Simulation summary

CsZn4P2As (P4/mmm) by PBEsol -> second-order elastic constant C44 21.87 GPa, VRH Poisson's ratio 0.243, longitudinal sound speed in the polycrystalline material 3.850 km/s, shear sound speed (polycrystalline) 2.243 km/s, Debye temperature Θ_D from the average sound velocity 267.1 K
CsMgBiBr6 (P312) by SevenNet-0 (machine-learned potential) -> second-order elastic constant C44 4.53 GPa, VRH Poisson's ratio 0.323, longitudinal sound speed in the polycrystalline material 2.126 km/s, shear sound speed (polycrystalline) 1.086 km/s, Debye temperature Θ_D from the average sound velocity 104.2 K
Ce2Rh (R-3m) by PBEsol -> second-order elastic constant C44 18.10 GPa
Ni2Ag2Zn (I4/mmm) by PET-OMat-S (machine-learned potential) -> second-order elastic constant C44 68.51 GPa, VRH Poisson's ratio 0.344, longitudinal sound speed in the polycrystalline material 4.352 km/s, shear sound speed (polycrystalline) 2.121 km/s, Debye temperature Θ_D from the average sound velocity 294.4 K
Mg5OTe4 (I-4m2) by MACE-MPA-0 (machine-learned potential) -> second-order elastic constant C44 11.83 GPa, VRH Poisson's ratio 0.343, longitudinal sound speed in the polycrystalline material 3.886 km/s, shear sound speed (polycrystalline) 1.901 km/s, Debye temperature Θ_D from the average sound velocity 209.1 K
CsCO3 (R-3c) by HSE06 -> second-order elastic constant C44 4.47 GPa, VRH Poisson's ratio 0.363, longitudinal sound speed in the polycrystalline material 2.498 km/s, shear sound speed (polycrystalline) 1.160 km/s, Debye temperature Θ_D from the average sound velocity 134.3 K
MgPtPd2 (P4/mmm) by PET-OMAD-S (machine-learned potential) -> second-order elastic constant C44 97.73 GPa, VRH Poisson's ratio 0.342, longitudinal sound speed in the polycrystalline material 4.564 km/s, shear sound speed (polycrystalline) 2.239 km/s, Debye temperature Θ_D from the average sound velocity 304.3 K
Al3PAsSb (P3m1) by PET-OMAD-S (machine-learned potential) -> second-order elastic constant C44 29.31 GPa, VRH Poisson's ratio 0.288, empirical Vickers hardness estimate 4.808 GPa, longitudinal sound speed in the polycrystalline material 5.470 km/s, shear sound speed (polycrystalline) 2.987 km/s, Debye temperature Θ_D from the average sound velocity 344.1 K